formula; case; theory; length of the bond between Cu and the carboxyl O of the ligand [Å]; shortest Cu–O(water) distance [Å]; longest Cu–O(aqua) distance [Å]
aqueous [Cu(C4H4O5)(H2O)5]; "octahedral, doublet, ligand bound by 1 carboxyl O, protonated at alcohol O; ligand, in any protonation state: L-malate"; B3LYP-D4/C-PCM with no outer waters; 1.962; 2.025; 2.384